formula	symmetry	theory	remark	formation energy per atom [eV per atom]
Sn3Pt2S7Se3	P3m1	DFT-LDA	doubtful: it includes the strain energy of another functional's geometry	-0.45